DFT results

Formula  Method  Calculated band gap of WS2 [eV]  Calculated band gap of HfSSe [eV]
HfSSe on WS2  HSE06 with r²SCAN's spin-orbit shift  2.044  1.411